First-principles data

| compound | case | theory | remark | result |
|---|---|---|---|---|
| polar orthorhombic (Pca21) HfO2 with Ba on 3.12% of the cation sites and compensating vacancies on 1.56% of the O sites | (001) film at -3% biaxial strain, one quasi-random Hf31BaO63 cell, uniform polarization reversal through the tetragonal structure | PBEsol | the same calculation in r2SCAN+rVV10 missed its lab check; real films switch at far lower fields | intrinsic switching field from the maximum slope of the energy path, forward 18.5 MV/cm; homogeneous-switching coercive field from the path's steepest slope, backward 10.4 MV/cm |
| TiO$_{2}$ in the rutile structure | (110) film strained 25% of the way to the lattice of RhO2, space group Ima2 | DD-PBE0 on r²SCAN+rVV10 geometries | not checked against measurements; its symmetry isn't settled | calculated band gap 2.98 eV |
| neutral Mn atom interacting with a neutral La atom in vacuum | lowest state found, φ defined by V(r) = (Z_1Z_2e²/4πε_0r)φ(r) | scalar-relativistic r²SCAN | not checked against measurements; r2SCAN's free La atom has a configuration that isn't the lowest in CCSD(T) | screening function Φ(R = 1.6 Å) 0.000341; screening function Φ(R = 1.8 Å) -1.06e-05; screening function Φ(R = 2 Å) -0.000117 |
| gas-phase dissociation In(NHMe)⁺ → In + NHMe⁺ (rearranged) | - | ωB97M-V//ωB97X-D3(BJ) | not checked against measurements | D(0 K) 1.36 eV |
| aqueous half-reaction [VO(H2O)5]²⁺ + H⁺ + e⁻ ⇌ [V(OH)(H2O)5]²⁺ | - | r²SCAN-D4/SMD//B3LYP-D4 with 12 explicit outer waters | the method's mean absolute error on like measurements is 0.30 V; a structure keeps a stray imaginary mode | E⁰ vs. standard hydrogen electrode 0.13 V |
| w-GaN:In with In at 8.33% of cation sites | (0001) growth plane, +1% biaxial strain, disorder represented by a single quasi-random Ga$_{44}$In$_{4}$N$_{48}$ supercell | LDA | not checked against measurements | electromechanical coupling coefficient k_t² 2.5 % |
| dissociation of adsorbed SiH$_{3}$Cl into SiH$_{3}$* and Cl* on Si-terminated NiSi$_{2}$(111) | - | harmonic transition-state theory on RPBE//rev-vdW-DF2 | - | log10 of the reverse reaction rate per site in s⁻¹ at unit coverages and 300 °C -1.5; common logarithm of the reaction probability per molecule striking the surface from the gas at 300 °C -11.6 |
| gamma-NiZrH$_{3}$ | r2SCAN-optimized geometry with lattice parameters a < c < b | r²SCAN + Boltzmann transport with a constant relaxation time | this method missed its lab check on Hall coefficients for a constant mean free path; a component's sign depends on the scattering that is assumed | ordinary R$_{H}$ (B ∥ a, B → 0, 295 K) 0.062 ×10⁻¹⁰ m³/C; ordinary R$_{H}$ at 295 K (H ∥ b, low-field limit, negative if electron-like) -0.184 ×10⁻¹⁰ m³/C; low-field ordinary Hall coefficient R$_{H}$ at 295 K for B ∥ c 1.80 ×10⁻¹⁰ m³/C; low-field ordinary Hall constant at 295 K, averaged over field directions (positive if hole-like) 0.559 ×10⁻¹⁰ m³/C |
| extra copper atom in amorphous SiOₓ where x = 1.5 | charge state 0, averaged over cells | r²SCAN+rVV10 on r²SCAN geometries | not checked against measurements; the glass is a bond-switching model | migration energy barrier to a distance of 10 Å, referenced to the lowest site 1.11 eV |
| clean Si(100)-p(2×2) surface with asymmetric dimers | S atom (in SH; bonded to H, and to Si of the surface) of reacted H2S (split into SH (on Si) and H (on Si)), at a coverage of 0.85/nm² | HSE06 ΔSCF on r²SCAN+rVV10 geometries | not checked against measurements; other products may be lower | S 2p3/2 binding energy shift relative to S bonded to 2 H in gas-phase H$_{2}$S -3.08 eV |
| amorphous InGaZnO_x (In/Ga/Zn molar ratio 1/3/6) | Ga atom (bonded to 5 O; to 4 O without the defect; 2.36 Å from the defect) at an O vacancy holding two H (charge +2; as one H on metal and a hydroxyl; the missing O was bonded to 1 In, 1 Ga and 1 Zn; nearest metals Ga at 2.1 Å, Zn at 2.5 Å, In at 2.7 Å, Zn at 3.3 Å and Ga at 3.5 Å) | HSE06 on r²SCAN geometries | such values missed their lab check; a learned potential made the glass | ⁷¹Ga quadrupole coupling constant (C_Q) 27.2 MHz |
| the gas-phase dissociative electron attachment e⁻ + ZrF4(AsH3) → ZrF4⁻ + AsH3 | - | r²SCAN-D4//ωB97X-D3(BJ) | not checked against measurements | 0 K thermochemical limit for the reaction -0.30 eV |